| compound | symmetry | theory | remark | energy of formation [eV/atom] |
|---|---|---|---|---|
| Co$_{2}$N (cobalt nitride) | P-31m | PET-OMat-S (machine-learned potential) | - | 0.05 |
| Nb-W-Mo compound NbW$_{4}$Mo | C2/m | r2SCAN | - | -0.05 |
| Cs$_{2}$InCrI$_{3}$Cl$_{3}$ | Fmm2 | TPSS | doubtful: it includes the strain energy of another functional's geometry | -1.23 |
| BeAg2SnS4 | I-4 | MS0 | doubtful: it includes the strain energy of another functional's geometry | -0.47 |
| Cs3RbCd2Sn2Te8 | P222 | HSE06 | - | -0.77 |
| MoWVSe$_{6}$ (molybdenum tungsten vanadium selenide) | Cm | rev-vdW-DF2 | - | -0.64 |
| Ti-Ru-Pt-Bi compound Ti$_{2}$RuPtBi$_{2}$ | I-42d | LDA | doubtful: it includes the strain energy of another functional's geometry | -0.35 |
| Pt-Cu compound PtCu$_{4}$ | I4/mmm | BEEF-vdW | doubtful: it includes the strain energy of another functional's geometry | -0.03 |